formula  space group  functional  result
TlIn(BO3)2  R-3, No. 148  DFT-r2SCAN  net magnetization 0.00 μ_B/atom
Ba8Ti3SiS16  Pm, No. 6  DD-r2SCANH with spin-orbit coupling  DD-r2SCANH minimum direct gap minus fundamental gap 0.00 eV